Computed values

## CuBC<sub>4</sub>N<sub>4</sub> in P-43m, ε<sub>biax</sub> = +1.2% in the (111) plane
N12 results
lowest optical-branch frequency at the BZ center (negative for an imaginary mode): 100.0 cm^-1
ε<sub>∞</sub> (isotropic average): 2.925
polarization-averaged long-wavelength refractive index: 1.710
optical birefringence (extraordinary minus ordinary): -0.009

## LaCoCu<sub>2</sub> intermetallic in R3m
PET-OMat-S (machine-learned potential) results
lowest optical-branch frequency at the BZ center (negative for an imaginary mode): 62.48 cm^-1